crystal	space group	case	functional	result
Al1 Ir1 O4	#47	Pmmm site ordering, fraction of unlike pairs = 0%	r2SCAN meta-GGA	ρ_calc 7.894 g/cc; mean nearest-neighbor separation 1.903 Å
Cs1 Li1 O4 Os1	#82	-	r2SCAN meta-GGA	electron effective mass m* 8.88 m0
Ca1 Cd1 Mg2 Se1 Te3	#63	-	PET-OMat-S (machine-learned potential)	GH 25.24 GPa; polycrystalline Young's modulus (Hill) 63.78 GPa; highest Γ-point phonon frequency of the simulation cell 247.0 1/cm; relative energy E_rel (reference: Immm ordering) 0.619 meV/atom; Poisson's ratio (Hill) 0.263; longitudinal wave velocity of the polycrystalline aggregate 3.966 km s⁻¹
Al3 Ti2 W1	#38	uniaxial ε_[001] = +2.4%, ε⊥ = 0	r2SCAN meta-GGA	density of states within about 0.2 eV of the Fermi energy 0.649 states/eV per atom; strain-induced change in total energy 5.415 meV/atom; stress along the uniaxial loading direction (positive for tension) 4.893 GPa